{"compound": "trigonal Pt2ZnGe2(10-10) slab", "space_group": "P-3m1, #164", "system": "slab thickness = 11.2 Å", "method": "DFT-HSE06", "remark": "doubtful", "near-Fermi-level density of states (DOS, window half-width ≈ 0.2 eV) [states/eV per atom]": 0.310}
{"compound": "Zr2PtPdAl2", "space_group": "Amm2", "method": "SG4", "near-Fermi-level density of states (DOS, window half-width ≈ 0.4 eV) [states/eV per atom]": 0.625}
{"compound": "hexagonal Ti3FePd12", "space_group": "P-6m2, #187", "system": "neutral B in an interstitial position, 48-atom host supercell", "method": "optPBE-vdW", "remark": "doubtful", "total spin magnetic moment of the cell [μ_B]": 12.85}
{"compound": "Mn2Ge", "system": "film with its surfaces parallel to the (10-10) planes, thickness ≈ 14 Å, Ni substituted for the outermost Mn", "method": "BLYP", "workfunction [eV]": 4.3}
{"compound": "monoclinic Cs2SnZn2Te4(010) slab", "space_group": "C2/m, #12", "system": "slab thickness = 6.7 Å", "method": "N12-SX", "electron affinity (EA) [eV]": 1.3}
{"compound": "hexagonal PbSe(11-20) slab", "space_group": "P63/mmc, #194", "system": "slab thickness = 4.2 Å", "method": "DFT-HSE06", "ionization potential [eV]": 5.2}
{"compound": "trigonal NbWAlC", "space_group": "P-3m1, #164", "system": "neutral antisite Al on the Nb sublattice, 32-atom host supercell", "method": "HSE12s", "near-Fermi-level density of states (DOS, window half-width ≈ 0.4 eV) [states/eV per atom]": 0.320}
{"compound": "monoclinic Mg2Cd2Se3Te", "space_group": "Cm, #8", "system": "neutral Se-site vacancy (next to 3 Cd and 1 Mg), 32 atoms per supercell, pure elements as reference", "method": "DFT-PBEsol", "formation enthalpy [eV]": 2.9}